1. C6H16Br6N4O4Re [P-1, No. 2]: r2SCAN + SOC MAE density 0.13 MJ/m³, magnetocrystalline anisotropy energy 0.38 meV per magnetic atom